Computed values

compound  system  theory  remark  result
amorphous HfO2 with 6.7 OH per nm²  1-octanethiol adsorbed, 2.39 nm² cell  r2SCAN+rVV10  not checked against measurements; one patch of a glass that a learned potential made  molecular adsorption energy (negative if bound) -1.53 eV
α-cristobalite SiO2(101) surface with a single-silanol density of 4.9 nm⁻²  reaction O-H* + Ru(tmm)(CO)3 → O-Ru(CO)3(tmm·H)* (Ru(tmm)(CO)3 = tricarbonyl(trimethylenemethane)ruthenium) at a full inhibitor layer of (dimethylamino)trimethylsilane (bound by SiMe3(NMe2) + H* → SiC3H9* + C2H7N; 2.5 per nm²), in-plane cell area 1.63 nm²  rev-vdW-DF2//r2SCAN+rVV10  not checked against measurements; from a constrained structure, not a true saddle  transition-state energy (relative to the separated reactants) 2.02 eV; activation barrier (from the adsorbed state) 2.42 eV; shift of the transition-state energy by the inhibitor (inhibited less uninhibited surface, each at its best site) 1.42 eV
bare copper(111)  reaction [C4H7O2]* + HfCl4 → Cl* + [C4H7O2]HfCl3* at a full inhibitor layer of butanoic acid (bound by nPrCOOH → C4H7O2* + ½ H2; 6.1 per nm²), less one molecule per cell,, cell footprint 1.48 nm², gas pressure set to 10 Pa  transition-state theory on rev-vdW-DF2//r2SCAN+rVV10  not checked against measurements; from a constrained structure, not a true saddle; the top may be a constrained point on the way into the layer; with estimated vibrations  log10 of the net rate per site in s⁻¹, ignoring competing reactions (150 °C) -11.8; log10 of the net rate per site in s⁻¹, ignoring competing reactions (250 °C) -9.7; log10 of the net rate per site in s⁻¹, ignoring competing reactions (350 °C) -8.2
bare tungsten(110)  reaction C6H6N* + NH3 → aniline + NH2* at a full inhibitor layer of aniline (bound by aniline → C6H6N* + ½ H2; 2.7 per nm²), in-plane cell area 1.48 nm²  RPBE//r2SCAN+rVV10  r2SCAN+rVV10 missed its lab check on layers' densities and losses; includes a rearrangement of the surface  activation barrier (from the adsorbed state) 0.69 eV